Relaxed structures from a DFT study of As on Al's site at the As core of the perfect 60° dislocation in AlAs (F-43m)

They can include metastable forms and reference structures, such as a clean host or a free molecule. Learned potentials proposed many of the starting structures, and made any amorphous part.

The defect in the dipole's cell (Al287As289, charge +2), relaxed in r2SCAN:
576
Lattice="18.933 -19.7561 -0.9002 22.6942 19.7561 0.4501 0 0 16.0645" pbc="T T T"
As 24.823 -0.434 -0.273
As 23.031 -3.706 -0.014
Al 18.356 -2.873 -0.008
Al 25.341 -2.866 -0.016
Al 23.199 -6.17 0.122
As 16.103 -3.728 0.108
As 30.363 -3.427 0.145
As 11.295 -0.664 0.142
As 20.656 -16.871 0.217
Al 23.018 -16.024 0.207
As 23.195 -13.56 0.231
Al 25.548 -12.756 0.23
As 25.618 -10.27 0.209
Al 20.942 -9.456 0.218
Al 27.96 -9.434 0.236
As 20.891 -6.993 0.156
As 27.976 -6.917 0.172
Al 16.276 -6.192 0.249
Al 30.315 -5.992 0.232
Al 16.131 -16.055 0.278
As 16.287 -13.599 0.339
Al 18.59 -12.751 0.272
As 18.637 -10.292 0.276
Al 14.07 -9.489 0.409
As 14.014 -7.051 0.426
Al 32.905 -2.763 0.448
As 11.782 -10.297 0.532
Al 11.656 -3.12 0.489
Al 9.466 -6.381 0.647
As 40.479 -0.438 0.62
As 7.147 -7.052 0.747
As 33.579 -0.364 0.709
Al 35.972 0.433 0.652
As 9.451 -3.98 0.785
As 36.519 2.854 0.792
Al 5.166 -2.844 0.904
Al 34.487 7.043 0.915
Al 32.186 3.949 0.958
As 32.169 6.351 1.015
As 5.725 -0.414 1.092
Al 1.213 0.45 1.061
As 8.805 2.801 1.116
As 29.923 3.12 1.07
Al 11.261 3.591 1.115
Al 29.847 10.286 1.12
Al 8.107 0.405 1.163
As 11.303 6.085 1.177
Al 27.581 7.085 1.181
As 13.673 9.457 1.229
As 27.545 9.51 1.209
As 25.327 6.189 1.298
Al 13.661 6.944 1.272
As 20.682 9.446 1.327
Al 16.024 10.275 1.302
Al 22.991 10.29 1.303
As 23.051 12.75 1.336
As 16.093 12.761 1.309
Al 25.356 13.609 1.298
As 14.436 -0.548 1.389
As 16.256 2.849 1.385
Al 18.582 3.693 1.442
Al 25.459 3.743 1.354
As 18.408 6.152 1.356
Al 20.724 6.985 1.354
Al 18.453 13.566 1.353
As 18.66 16.031 1.416
As 25.542 16.067 1.383
Al 21.035 16.883 1.423
As 23.215 2.858 1.45
As 21.356 -0.442 1.711
As 28.267 -0.367 1.722
Al 16.712 0.435 1.67
Al 23.624 0.422 1.694
As 19.533 -3.72 2.014
As 26.627 -3.654 2.034
Al 21.813 -2.879 1.966
Al 30.255 0.921 2.001
As 24.406 -6.974 2.144
Al 14.961 -2.964 2.139
Al 28.972 -2.763 2.086
Al 19.541 -16.034 2.234
Al 22.044 -12.737 2.242
As 22.107 -10.27 2.228
Al 24.434 -9.45 2.211
As 17.433 -7.017 2.247
Al 19.716 -6.177 2.159
Al 26.734 -6.134 2.16
As 17.215 -16.904 2.274
As 19.721 -13.575 2.273
As 29.121 -10.321 2.261
Al 17.494 -9.47 2.29
As 31.486 -6.893 2.267
Al 15.189 -12.746 2.361
As 15.207 -10.305 2.398
Al 33.869 -6.14 2.412
Al 12.875 -6.29 2.464
As 12.769 -3.846 2.484
As 34.038 -3.659 2.464
Al 36.475 -2.87 2.528
As 12.405 0.315 2.457
Al 10.632 -9.533 2.562
As 10.607 -7.121 2.634
As 37.029 -0.444 2.65
Al 39.402 0.421 2.637
Al 6.055 -6.216 2.779
Al 8.454 -3.102 2.838
Al 32.656 0.695 2.757
Al 35.516 3.783 2.819
As 6.145 -3.776 2.888
As 33.223 3.065 2.938
As 35.589 6.211 2.903
Al 31.031 7.112 3.044
As 9.048 -0.726 3.132
As 2.292 -0.408 3.065
Al 4.655 0.46 3.099
As 12.545 2.762 3.105
As 5.224 2.885 3.114
Al 7.638 3.667 3.135
Al 28.775 3.91 3.106
As 7.77 6.143 3.148
As 30.998 9.523 3.109
As 28.739 6.32 3.171
Al 10.14 6.916 3.202
Al 12.508 10.333 3.221
Al 26.413 10.316 3.233
As 14.843 6.068 3.304
Al 24.174 7.01 3.311
As 17.18 9.418 3.317
As 24.128 9.461 3.302
Al 19.516 10.255 3.336
As 26.447 12.757 3.29
As 26.607 2.907 3.365
Al 15.02 3.572 3.368
Al 22.05 3.702 3.447
As 21.888 6.157 3.364
Al 17.197 6.935 3.354
As 19.59 12.725 3.357
Al 21.921 13.574 3.353
As 22.133 16.035 3.422
Al 24.467 16.914 3.404
As 19.765 2.852 3.473
As 17.88 -0.452 3.7
As 24.822 -0.434 3.741
Al 20.157 0.408 3.683
Al 27.049 0.494 3.685
As 23.03 -3.706 4.003
Al 18.351 -2.889 4
Al 25.339 -2.866 4
Al 23.197 -6.17 4.138
As 20.657 -16.873 4.234
Al 23.02 -16.029 4.23
As 23.195 -13.563 4.249
As 25.617 -10.273 4.228
Al 20.94 -9.456 4.236
As 20.889 -6.993 4.175
As 27.976 -6.921 4.188
Al 30.314 -5.995 4.248
As 16.116 -3.766 4.157
As 30.362 -3.429 4.161
Al 16.13 -16.055 4.294
Al 18.588 -12.751 4.289
Al 25.548 -12.76 4.256
As 18.635 -10.293 4.293
Al 27.961 -9.439 4.255
Al 16.285 -6.211 4.263
As 16.286 -13.599 4.356
Al 14.072 -9.503 4.423
As 14.022 -7.072 4.446
As 11.219 -0.554 4.388
As 11.78 -10.302 4.548
Al 11.683 -3.026 4.515
Al 32.904 -2.764 4.464
As 40.481 -0.439 4.637
Al 9.474 -6.362 4.671
As 33.577 -0.365 4.726
Al 35.971 0.433 4.668
As 7.154 -7.045 4.764
As 9.484 -3.961 4.804
As 36.518 2.854 4.809
Al 5.16 -2.855 4.918
Al 34.485 7.04 4.93
Al 32.185 3.948 4.973
As 32.167 6.348 5.03
As 5.732 -0.432 5.1
Al 1.218 0.448 5.082
Al 8.125 0.354 5.111
As 8.799 2.756 5.141
As 29.923 3.118 5.086
Al 29.849 10.292 5.138
Al 11.285 3.39 5.25
As 11.326 5.956 5.194
Al 27.582 7.086 5.197
As 13.669 9.433 5.241
As 27.547 9.511 5.225
As 25.328 6.19 5.313
Al 13.652 6.911 5.298
As 20.677 9.437 5.343
Al 16.017 10.264 5.317
Al 22.986 10.285 5.317
As 16.09 12.752 5.323
Al 25.351 13.604 5.313
As 16.227 2.79 5.425
Al 25.459 3.744 5.37
As 18.397 6.131 5.372
Al 20.712 6.974 5.367
As 23.046 12.744 5.351
Al 18.45 13.562 5.368
As 18.66 16.028 5.431
As 25.536 16.061 5.397
Al 21.035 16.881 5.44
As 14.379 -0.632 5.473
As 23.216 2.858 5.467
Al 18.543 3.664 5.455
As 21.358 -0.442 5.727
As 28.267 -0.368 5.737
Al 16.586 0.32 5.652
Al 23.623 0.422 5.71
As 19.529 -3.716 6.035
As 26.626 -3.654 6.05
Al 21.808 -2.879 5.983
Al 30.255 0.92 6.017
Al 28.971 -2.764 6.101
As 22.105 -10.271 6.244
Al 24.433 -9.45 6.227
As 24.405 -6.974 6.16
Al 19.713 -6.173 6.177
Al 26.733 -6.135 6.174
Al 14.956 -2.903 6.161
As 17.214 -16.904 6.29
Al 19.541 -16.034 6.251
As 19.719 -13.575 6.29
Al 22.043 -12.737 6.259
As 29.126 -10.343 6.266
Al 17.494 -9.472 6.309
As 17.435 -7.023 6.27
As 31.485 -6.898 6.28
Al 15.188 -12.748 6.379
As 15.207 -10.309 6.417
Al 33.868 -6.143 6.425
Al 12.868 -6.29 6.471
As 12.779 -3.872 6.489
As 34.038 -3.66 6.479
Al 36.475 -2.871 6.543
Al 10.627 -9.539 6.577
As 10.603 -7.132 6.652
As 37.029 -0.445 6.665
Al 39.402 0.42 6.653
Al 6.052 -6.218 6.795
Al 8.448 -3.102 6.848
Al 32.656 0.696 6.773
Al 35.515 3.783 6.835
As 6.14 -3.78 6.902
As 35.588 6.211 6.919
As 33.222 3.065 6.954
As 9.049 -0.731 7.108
As 2.308 -0.41 7.081
Al 4.683 0.446 7.122
As 5.227 2.876 7.133
Al 28.774 3.908 7.121
Al 31.028 7.107 7.059
As 30.994 9.517 7.125
As 12.659 2.685 7.247
Al 7.646 3.638 7.162
As 7.778 6.123 7.161
As 28.737 6.317 7.187
Al 10.157 6.883 7.202
Al 12.509 10.325 7.232
Al 26.411 10.315 7.248
As 14.879 6.119 7.323
Al 24.171 7.008 7.325
As 17.192 9.438 7.332
As 24.125 9.459 7.317
As 26.444 12.754 7.305
Al 13.201 0.213 7.401
As 26.607 2.906 7.38
Al 14.974 3.636 7.379
As 21.886 6.156 7.378
Al 17.213 6.962 7.368
Al 19.524 10.267 7.351
As 19.596 12.734 7.372
Al 21.925 13.578 7.369
As 22.137 16.038 7.438
Al 24.472 16.915 7.422
As 19.759 2.852 7.485
Al 22.043 3.701 7.459
As 17.879 -0.454 7.695
Al 20.149 0.407 7.695
Al 27.05 0.493 7.7
As 24.824 -0.434 7.756
As 23.03 -3.705 8.019
Al 18.347 -2.878 8.027
Al 25.339 -2.865 8.015
Al 23.021 -16.03 8.242
As 25.619 -10.276 8.24
As 20.888 -6.992 8.191
As 27.977 -6.925 8.199
Al 23.197 -6.169 8.154
As 16.12 -3.776 8.157
As 30.362 -3.429 8.176
As 20.657 -16.872 8.25
Al 16.129 -16.055 8.311
As 23.198 -13.564 8.263
Al 18.587 -12.751 8.306
Al 25.554 -12.764 8.263
As 18.635 -10.294 8.312
Al 20.939 -9.454 8.252
Al 27.964 -9.446 8.26
Al 16.28 -6.213 8.283
Al 30.314 -5.996 8.261
As 16.285 -13.599 8.374
Al 14.069 -9.502 8.441
As 11.169 -0.632 8.375
As 14.018 -7.074 8.458
Al 11.634 -3.023 8.486
Al 32.904 -2.764 8.479
As 11.778 -10.303 8.564
Al 9.458 -6.375 8.683
As 33.577 -0.365 8.741
As 40.485 -0.438 8.651
Al 35.971 0.433 8.684
As 7.141 -7.058 8.78
As 9.455 -3.985 8.818
As 36.517 2.854 8.824
Al 5.17 -2.842 8.934
Al 34.484 7.039 8.947
Al 32.185 3.947 8.99
As 32.166 6.348 9.047
As 5.779 -0.429 9.123
Al 1.224 0.447 9.094
Al 8.215 0.351 9.117
As 29.922 3.117 9.102
As 8.854 2.764 9.154
Al 11.355 3.463 9.221
As 11.331 6.005 9.228
Al 27.579 7.082 9.212
As 27.541 9.505 9.241
Al 29.842 10.283 9.153
As 25.325 6.188 9.328
Al 13.661 6.937 9.307
As 13.675 9.453 9.259
Al 16.024 10.276 9.332
Al 22.991 10.29 9.333
As 16.094 12.762 9.339
Al 25.355 13.608 9.329
As 16.241 2.837 9.427
Al 25.457 3.742 9.385
As 18.409 6.15 9.387
Al 20.721 6.984 9.383
As 20.683 9.446 9.359
As 23.051 12.749 9.368
Al 18.454 13.567 9.384
As 18.663 16.032 9.447
As 25.545 16.064 9.414
As 23.214 2.858 9.48
Al 18.556 3.686 9.468
Al 21.039 16.883 9.456
As 14.415 -0.543 9.555
As 21.364 -0.441 9.737
Al 16.662 0.388 9.653
Al 23.627 0.423 9.724
As 28.265 -0.368 9.755
Al 21.812 -2.877 10
Al 30.253 0.92 10.034
As 19.533 -3.717 10.052
As 26.626 -3.653 10.064
Al 14.936 -2.923 10.121
Al 28.971 -2.764 10.116
Al 24.434 -9.449 10.239
As 24.406 -6.973 10.175
Al 19.714 -6.173 10.194
Al 26.734 -6.134 10.186
As 17.213 -16.903 10.306
Al 19.54 -16.033 10.265
As 19.72 -13.574 10.306
Al 22.044 -12.736 10.271
As 22.106 -10.269 10.259
As 29.124 -10.319 10.285
Al 17.494 -9.472 10.328
As 17.434 -7.023 10.288
As 31.487 -6.887 10.296
Al 15.188 -12.745 10.397
As 15.205 -10.305 10.436
Al 33.871 -6.137 10.442
Al 12.866 -6.281 10.477
As 12.756 -3.858 10.47
As 34.039 -3.656 10.495
Al 10.627 -9.535 10.593
Al 36.477 -2.868 10.559
As 10.603 -7.128 10.665
As 37.03 -0.443 10.681
Al 39.404 0.421 10.667
Al 6.052 -6.215 10.809
Al 32.655 0.695 10.789
As 6.14 -3.777 10.921
Al 8.447 -3.095 10.859
Al 35.515 3.783 10.852
As 35.588 6.211 10.935
As 33.222 3.064 10.97
As 2.312 -0.408 11.095
Al 4.686 0.451 11.116
As 5.236 2.88 11.143
Al 28.773 3.908 11.138
Al 31.028 7.108 11.076
As 30.994 9.518 11.141
As 9.036 -0.72 11.181
Al 7.66 3.645 11.152
As 7.781 6.131 11.173
As 28.736 6.317 11.204
Al 10.152 6.916 11.212
Al 12.51 10.339 11.246
As 12.658 2.745 11.269
As 14.884 6.135 11.337
Al 24.176 7.011 11.342
As 17.197 9.448 11.348
As 24.128 9.462 11.334
Al 26.413 10.317 11.265
As 26.444 12.756 11.322
Al 13.132 0.297 11.433
As 26.605 2.906 11.396
Al 14.994 3.654 11.393
As 21.891 6.161 11.395
Al 17.22 6.974 11.382
Al 19.529 10.272 11.367
As 19.599 12.739 11.389
Al 21.929 13.581 11.385
Al 24.477 16.917 11.435
As 19.767 2.86 11.5
Al 22.05 3.706 11.475
As 22.141 16.041 11.455
As 17.904 -0.442 11.7
Al 20.172 0.417 11.706
Al 27.047 0.494 11.719
As 24.82 -0.434 11.776
As 23.031 -3.705 12.037
Al 18.349 -2.874 12.033
Al 25.34 -2.866 12.033
As 16.105 -3.751 12.149
Al 23.02 -16.027 12.247
As 20.889 -6.99 12.209
As 27.976 -6.912 12.215
Al 23.198 -6.169 12.171
As 30.363 -3.425 12.193
As 20.657 -16.872 12.263
Al 16.13 -16.054 12.327
As 23.196 -13.562 12.275
Al 25.549 -12.759 12.271
Al 18.589 -12.75 12.323
As 18.636 -10.29 12.331
As 25.618 -10.271 12.253
Al 20.94 -9.454 12.268
Al 27.958 -9.427 12.272
Al 16.277 -6.198 12.291
Al 30.316 -5.99 12.278
As 16.286 -13.597 12.39
As 11.152 -0.65 12.433
Al 14.068 -9.491 12.458
As 14.014 -7.056 12.472
Al 11.637 -3.035 12.483
Al 32.905 -2.762 12.496
As 11.78 -10.301 12.579
Al 9.459 -6.377 12.697
As 40.485 -0.437 12.666
Al 35.972 0.434 12.7
As 7.142 -7.055 12.796
As 9.458 -3.982 12.831
As 33.578 -0.363 12.758
As 36.518 2.855 12.841
Al 5.168 -2.838 12.948
Al 32.185 3.948 13.006
Al 34.486 7.041 12.963
As 5.746 -0.418 13.145
Al 1.222 0.449 13.105
Al 8.157 0.383 13.146
As 29.922 3.118 13.119
As 32.167 6.349 13.063
As 8.841 2.784 13.169
Al 11.337 3.506 13.219
As 11.324 6.037 13.242
Al 27.58 7.083 13.23
Al 29.844 10.284 13.169
As 25.326 6.189 13.346
Al 13.663 6.952 13.317
As 13.676 9.464 13.274
As 27.543 9.508 13.258
Al 16.027 10.282 13.347
Al 22.994 10.292 13.35
Al 25.357 13.61 13.345
As 16.253 2.854 13.445
Al 25.459 3.743 13.402
As 18.415 6.159 13.402
Al 20.728 6.989 13.399
As 20.686 9.45 13.375
As 16.095 12.766 13.356
As 23.053 12.752 13.385
Al 18.456 13.57 13.4
As 25.545 16.066 13.433
As 14.47 -0.537 13.483
As 23.215 2.858 13.497
Al 18.571 3.697 13.484
As 18.663 16.034 13.463
Al 21.039 16.884 13.471
Al 16.703 0.413 13.652
Al 23.621 0.423 13.746
As 21.351 -0.438 13.764
As 28.267 -0.367 13.771
Al 21.81 -2.875 14.016
As 19.526 -3.711 14.065
As 26.628 -3.653 14.083
Al 14.947 -2.913 14.133
Al 28.972 -2.763 14.134
Al 30.255 0.921 14.05
As 24.408 -6.973 14.191
Al 19.713 -6.17 14.21
Al 26.735 -6.133 14.206
As 17.215 -16.904 14.322
Al 19.542 -16.035 14.28
As 19.722 -13.576 14.321
Al 22.045 -12.737 14.287
As 22.108 -10.271 14.275
As 29.118 -10.298 14.298
Al 17.492 -9.462 14.343
Al 24.436 -9.449 14.256
As 17.428 -7.006 14.302
As 31.487 -6.886 14.315
Al 15.189 -12.742 14.412
As 15.205 -10.299 14.45
Al 12.867 -6.274 14.497
Al 33.871 -6.137 14.459
As 12.756 -3.832 14.487
As 34.04 -3.656 14.512
Al 10.632 -9.536 14.608
Al 36.477 -2.869 14.576
As 10.606 -7.126 14.679
As 37.03 -0.443 14.697
Al 39.404 0.421 14.682
Al 6.06 -6.206 14.825
Al 32.657 0.696 14.806
As 6.154 -3.759 14.938
Al 8.468 -3.084 14.871
Al 35.515 3.784 14.868
As 33.223 3.066 14.987
As 35.589 6.213 14.952
As 2.297 -0.406 15.114
Al 4.66 0.462 15.136
Al 31.03 7.109 15.092
As 8.986 -0.658 15.235
As 5.221 2.888 15.157
Al 7.634 3.661 15.157
Al 28.775 3.909 15.154
As 7.771 6.143 15.187
As 28.738 6.319 15.22
Al 10.132 6.949 15.213
As 30.998 9.52 15.156
Al 13.282 0.416 15.322
As 12.656 2.812 15.27
Al 12.511 10.341 15.264
Al 26.416 10.321 15.282
As 26.45 12.764 15.339
As 26.607 2.907 15.413
Al 15.008 3.688 15.401
As 14.889 6.156 15.35
As 21.89 6.16 15.413
Al 17.229 6.981 15.397
Al 24.176 7.012 15.359
As 17.198 9.453 15.364
As 24.13 9.464 15.351
Al 19.531 10.275 15.383
As 19.599 12.74 15.405
Al 21.929 13.581 15.402
As 19.767 2.858 15.517
Al 22.053 3.704 15.493
As 22.138 16.041 15.471
Al 24.472 16.917 15.452
As 17.857 -0.442 15.739
Al 20.151 0.415 15.737
Al 27.049 0.494 15.734
